β-ZrF4(100) with one added ZrF4 unit, reaction Zr* + NH3(g) → Zr(NH3)* at the added Zr atom (originally bonded to 6 F), 1.54 nm² cell by ωB97M-V//r²SCAN+rVV10 (remark: not checked against measurements) -> reaction energy of the ligand's uptake -1.57 eV